Calculated properties

compound & space group & case & method & remark & result & observed \\
\hline
Ti8C4N & R-3m, #166 & - & r2SCAN & - & net moment 0.00 μB per atom & - \\
Sr3Ac2Ge4 & P21/c & - & r2SCAN & - & density 5.98 g/cm³; energy above competing phases -23 meV/atom; cohesive energy 3.90 eV/atom & - \\
TiVB3 & Cmcm, #63 & - & r2SCAN & - & computed band gap 0.00 eV & - \\
K2LiGaAs2 & Cmce, #64 & - & r2SCAN & - & computed band gap 1.31 eV & - \\
LaInO & P4/nmm, #129 & - & r2SCAN & - & volume 23.9 Å³ per atom & - \\
Sc6SbSe4(130) surface & Cmcm, #63 & - & r2SCAN & - & surface energy 0.61 J/m² & - \\
CdBeS2 & I-42d, #122 & - & HSE06 & - & computed least direct gap 3.53 eV; computed band gap with spin-orbit coupling 3.51 eV & - \\
lead nickel vanadate & I41cd, #110 & - & r2SCANh & - & energy of formation -2.11 eV per atom & - \\
Ca4Se3 & Pm-3m, #221 & - & r2SCAN+rVV10 & - & shear modulus 31 GPa; Young's modulus 76 GPa & - \\
Mg3Ga2S6(11-20) surface & R3, #146 & - & r2SCAN+rVV10 & - & surface energy 0.62 J/m² & - \\
LuCo3Be2 & P6/mmm, #191 & - & r2SCAN & - & largest atomic moment 1.49 μB; magnetisation 0.57 T; size of the spin polarisation at Fermi level 22 %; lead of parallel spins over the best other order 28 meV per magnetic atom & - \\
ordered CaHg0.5Cd0.5S2 & I-42m, #121 & - & r2SCAN+rVV10 & - & shear modulus 7 GPa; Young's modulus 21 GPa & - \\
Ni7Cu5 & Pmm2, #25 & - & r2SCAN & - & density 9.30 g/cm³; energy above competing phases 39 meV/atom; cohesive energy 4.28 eV/atom; states at Fermi level 0.81 per eV per atom & - \\
ordered Sr0.25Ca0.75O(100) surface & Cmmm, #65 & - & r2SCAN & - & surface energy 0.71 J/m² & - \\
Ba2CoTeO6 & P-3m1, #164 & - & r2SCAN & - & energy of formation -2.11 eV per atom & - \\
Fe13Pt3 & Amm2, #38 & - & r2SCAN+DMFT at 600 K with a fixed double counting, paramagnetic, with an assumed rate for phonons & - & resistivity at 600 K by DMFT 77 μΩ cm; paramagnet's Seebeck coefficient at 600 K by DMFT 1 μV/K & - \\
Cu2BeGeS4 & I-4 & bands: hse06, direction: fastest, kelvin: 300, field: 100, length: 50 & ensemble Monte Carlo (on r2SCAN's valleys corrected by HSE06) & - & electron mobility along the field by Monte Carlo 210 cm²/(V s) & - \\
CrB-type ZrAl(001) surface & - & - & r2SCAN+rVV10 & - & work function 3.90 eV & - \\
PdCu5Al2 & P-4m2, #115 & - & r2SCAN & - & density 7.93 g/cm³; energy above competing phases 38 meV/atom; cohesive energy 4.14 eV/atom; states at Fermi level 0.31 per eV per atom & - \\
MgZn3O4 & P-43m & - & HSE06 & - & lattice thermal conductivity in its best direction at 300 K by the Boltzmann equation in HSE06 37.59 W/(m K) & - \\
La4Zn2O & I4/mmm & - & r2SCAN & - & resistivity at 300 K of a square wire 8 nm wide in r2SCAN 82.5 μΩ cm & - \\
Ni6SiAs & Cmcm, #63 & - & anisotropic Eliashberg theory in r2SCAN & - & superconducting temperature by anisotropic Eliashberg theory in r2SCAN 0.0 K & - \\
Pb2PtO6(100) surface & Pnnm, #58 & - & r2SCAN & - & surface energy 0.84 J/m² & - \\
ordered YSe0.8S0.2 & I4/mmm, #139 & - & r2SCAN & - & contrast of the reflectance between polarisations at 633 nm 13 points & - \\
Li5Cu2Fe5O12 & C2, #5 & - & r2SCAN+U+rVV10 & - & volume 9.1 Å³ per atom & - \\
PdO2 & P42/mnm & - & r2SCAN & the magnetic order is undecided & largest atomic moment 0.05 μB; magnetisation 0.05 T; size of the spin polarisation at Fermi level 29 %; lead of parallel spins over the best other order 0.0 meV per magnetic atom & - \\
half-Heusler LiAlSi & - & - & phonons at Γ and the response to a field (r2SCAN) & - & static permittivity, as AMSET was given it 16.6; polar phonon's effective energy 52 meV & - \\
Ba2ZnN2 & I4/mmm & - & r2SCAN & - & lattice thermal conductivity along a at 300 K by the Boltzmann equation in r2SCAN 2.62 W/(m K); lattice thermal conductivity along b at 300 K by the Boltzmann equation in r2SCAN 2.62 W/(m K); lattice thermal conductivity along c at 300 K by the Boltzmann equation in r2SCAN 3.24 W/(m K); free path beyond which half of the heat is carried at 300 K by the Boltzmann equation in r2SCAN 7.9 nm; mean lattice thermal conductivity with one isotope of each element at 300 K by the Boltzmann equation in r2SCAN 2.85 W/(m K); share of the heat-carrying phonons' scattering that is by four-phonon collisions at 300 K by the Boltzmann equation in r2SCAN 15.0 % & - \\
La2Bi4O9 & C2, #5 & - & DD-r2SCANH with spin-orbit coupling & - & excess of the least direct gap over the band gap by DD-r2SCANH 0.10 eV & - \\
Hf3SnC & Cmcm, #63 & - & r2SCAN & - & computed band gap 0.00 eV & - \\
cubic barium difluoride & - & - & r2SCAN & - & shear modulus 26 GPa; Young's modulus 67 GPa & shear modulus = 25.5 GPa (298 K, Hill average of single-crystal elastic constants, ultrasonic), Young's modulus = 65.8 GPa \\
MgPd6Cu2 & P42/mnm, #136 & - & r2SCAN & - & net moment 0.00 μB per atom & - \\